At the harmonic transition-state theory on rev-vdW-DF2 level, the reaction MoH2Cp2* → MoHCp2* + H* on Mo(321) precovered with 10.8 O per nm² (1.67 nm² cell) (remark: this method missed its lab check on clean surfaces' barriers; an adsorbate's ring lies on the surface, and has nearly left its metal; an adsorbed state may be short-lived; it may split as it lands; no saddle, as the path falls straight to the products; may be too fast, as any rise to the separated fragments isn't counted) shows a log10 of the forward rate constant in s⁻¹ at 200 °C of 12.9, a log10 of the forward rate constant in s⁻¹ at 300 °C of 12.9 and a log10 of the forward rate constant in s⁻¹ at 400 °C of 12.9.

According to RPBE//rev-vdW-DF2, the reaction Rh(EtCp)(chd)* → Rh(EtCp)* + chd* on Rh(111) precovered with 1.3 (EtCp) per nm² (1.57 nm² cell, chd: 1,3-cyclohexadiene) (remark: a lower path may have been missed; only an estimate, as no saddle converged) has an E_a,app (from the gas-phase reactant) of 4.60 eV.